DFT-LDA run on CdBeSSe (space group Pmc21, No. 26) finished: electron effective mass m* = 0.18 m_e